1. delta-Ni3Sb, uniaxially strained by -1% along [001]: PET-OMAD-S (machine-learned potential) energy relative to the unstrained cell 0.610 meV/atom, uniaxial stress, positive in tension -1.536 GPa
2. InGaPAs in Cm, (001) in-plane biaxial strain of -3%: PBE energy relative to the unstrained cell 16.52 meV/atom, mean in-plane stress, positive in tension -3.582 GPa
3. NbIrAl2 in I-4m2: revPBE formation energy -0.5 eV/atom
4. yavapaiite-type BaSnP2O8: r2SCAN+D3(BJ)-ATM (remark: doubtful) hole mass (harmonic mean over directions) 2.356 m_e